Simulation summary

Formula	System	Theory	Remark	Result
a-CaMgSi2O6	reaction Si-O + H2O → Si-OH + H-O of one molecule with one Si-O bond, at one 1.68 Å bond picked as typical, with the attacked Si bonded to 4 O, and the leaving O to 2 Si and 1 Ca at angles of 89° and 124° to the bond	r2SCAN+rVV10	barely checked against measurements; a learned potential made the glass; other bonds change too; probably about 0.2 eV too low, to judge by coupled cluster on molecules; the search is unsure in glasses with a metal; includes a lasting rearrangement of the glass	transition-state energy (relative to the free gas and the empty glass) 1.37 eV
borosilicate glass with four B to 15 Si (modelled as Si30B8O72)	reaction Si-O + H2O → Si-OH + H-O of one molecule with one Si-O bond, at one 1.63 Å bond picked for a low transition state and for a low product, with the attacked Si bonded to 4 O, and the leaving O to 1 B and 1 Si at an angle of 137° to the bond	PBE0-D3(BJ) on r2SCAN+rVV10 geometries	barely checked against measurements; the glass is a bond-switching model; probably about 0.2 eV too low, to judge by coupled cluster on molecules	transition-state energy (relative to the free gas and the empty glass) 0.46 eV; activation barrier (from the molecule's lowest state beside the bond) 0.55 eV
a-SiO2 (1 OH per 6 Si, Si36O75H6 supercell)	reaction Si-O + NH3 → Si-NH2 + H-O of one molecule with one Si-O bond, at one 1.61 Å bond picked as typical, with the attacked Si bonded to 4 O, and the leaving O to 2 Si at an angle of 156° to the bond	PBE0-D3(BJ) on r2SCAN+rVV10 geometries	barely checked against measurements; the glass is a bond-switching model; probably about 0.2 eV too low, to judge by coupled cluster on molecules	transition-state energy (relative to the free gas and the empty glass) 1.54 eV; activation barrier (from the molecule's lowest state beside the bond) 1.83 eV
amorphous HfO2 with 6.7 OH per nm²	reaction [C4H9S]* + HfCl4 → Cl* + [C4H9S]HfCl3 at a full inhibitor layer of butanethiol (bound by BuSH + OH* → C4H9S* + H2O; 3.3 per nm²), 1.19 nm² cell	rev-vdW-DF2//r2SCAN+rVV10	not checked against measurements; from a constrained structure, not a true saddle; one patch of a glass that a learned potential made; the products lie above the transition state	transition-state energy (relative to the separated reactants) -0.22 eV
bare Mo(110)	reaction [C4H7O]* + MoCl5 → Cl* + [C4H7O]MoCl4* at a full inhibitor layer of butanal (bound by butanal → C4H7O* + ½ H2; 5.9 per nm²), less one molecule per cell,, 1.54 nm² cell	r2SCAN+rVV10	not checked against measurements; from a constrained structure, not a true saddle; the top may be a constrained point on the way into the layer	transition-state energy (relative to the separated reactants) -1.39 eV
a-Ta2O5 with a surface OH coverage of 4.7 per nm²	reaction O-H* + Ru(EtCp)2 → O-Ru(EtCp)* + EtCpH (Ru(EtCp)2 = bis(ethylcyclopentadienyl)ruthenium) at a full inhibitor layer of ethanol (bound by EtOH + OH* → C2H5O* + H2O; 4.7 per nm²), less one molecule per cell,, 1.27 nm² cell	rev-vdW-DF2//r2SCAN+rVV10	not checked against measurements; from a constrained structure, not a true saddle; one patch of a glass that a learned potential made; the slab has a lower form	transition-state energy (relative to the separated reactants) 1.02 eV; activation barrier (from the adsorbed state) 1.73 eV; shift of the transition-state energy by the inhibitor (inhibited less uninhibited surface, each at its best site) 0.75 eV
clean (100)-oriented TiN surface	reaction Ru(PhEt)(Et-chd) → Ru(PhEt)* + Et-chd* (Ru(PhEt)(Et-chd) = (1-ethyl-1,4-cyclohexadiene)(ethylbenzene)ruthenium) at a full inhibitor layer of bis(dimethylamino)dimethylsilane (bound by SiMe2(NMe2)2 → SiC4H12N* + C2H6N*; 1.1 per nm²), 1.78 nm² cell	r2SCAN+rVV10	not checked against measurements; a spectator ligand has slipped on or left its metal; a structure isn't fully relaxed; from a constrained structure, not a true saddle	transition-state energy (relative to the separated reactants) 1.90 eV; shift of the transition-state energy by the inhibitor (inhibited less uninhibited surface, each at its best site) 1.80 eV
model of the native oxide film on cobalt, wurtzite CoO(0001) with bridging OH at a surface density of 5.7 nm⁻²	reaction [C2H3O2]* + MoCl5 → Cl* + [C2H3O2]MoCl4* at a full inhibitor layer of acetic acid (bound by AcOH + OH* → C2H3O2* + H2O; 5.7 per nm²), less one molecule per cell,, 1.40 nm² cell	HSE06-D3(BJ)//r2SCAN+rVV10	not checked against measurements; from a constrained structure, not a true saddle; its electronic state is in doubt	transition-state energy (relative to the separated reactants) -0.30 eV; activation barrier (from the adsorbed state) 0.47 eV
methylated a-SiO2 representing SiOCH, with surface densities of 2.8 nm⁻² for Si-CH3 and 1.4 nm⁻² for OH	reaction [CH2O3S]H* + RuO4 → [CH2O3S]ORuO2(OH)* at a full inhibitor layer of methanesulfonic acid (bound by MeSO3H + OH* → CH3SO3* + H2O; 0.7 per nm²), 1.45 nm² cell	HSE06-D3(BJ)//r2SCAN+rVV10	not checked against measurements; an unconfirmed saddle; one patch of a glass that a learned potential made; the slab may have a lower form	transition-state energy (relative to the separated reactants) 1.03 eV; activation barrier (from the adsorbed state) 1.66 eV
a-TiO2 with a surface OH coverage of 4.1 per nm²	reaction Ru(tmm)(CO)3 → Ru(tmm)(CO)2* + CO (Ru(tmm)(CO)3 = tricarbonyl(trimethylenemethane)ruthenium) at a full inhibitor layer of ethanol (bound by EtOH + OH* → C2H5O* + H2O; 4.1 per nm²), less one molecule per cell,, 1.46 nm² cell	ωB97M-V//r2SCAN+rVV10	not checked against measurements; an unconfirmed saddle; one patch of a glass that a learned potential made	transition-state energy (relative to the separated reactants) 0.82 eV; activation barrier (from the adsorbed state) 1.53 eV
bare Cu(111)	reaction [C2H2N3]* + HfCl4 → Cl* + [C2H2N3]HfCl3* at a full inhibitor layer of 1,2,4-triazole (bound by triazole → C2H2N3* + ½ H2; 5.4 per nm²), 1.48 nm² cell	optB88-vdW//r2SCAN+rVV10	not checked against measurements; the top may be a constrained point on the way into the layer	transition-state energy (relative to the separated reactants) -0.51 eV
a-Si3N4 with 4.3 NH2/nm² and 4.3 NH/nm²	reaction Mo(CO)6 → MoC6O6(NH2)* (in which the surface's Si-N bond parts, with what it took from the surface in brackets) at a full inhibitor layer of 1,2,4-triazole (bound by triazole + NH2* → C2H2N3* + NH3; 3.4 per nm²), 1.16 nm² cell	ωB97M-V//r2SCAN+rVV10	not checked against measurements; its edge-sharing tetrahedra may be unusually reactive; one patch of a glass that a learned potential made; the slab has a lower form	transition-state energy (relative to the separated reactants) 1.41 eV; activation barrier (from the adsorbed state) 2.16 eV; shift of the transition-state energy by the inhibitor (inhibited less uninhibited surface, each at its best site) 0.25 eV; reaction energy (from the separated reactants to the adsorbed products) -0.24 eV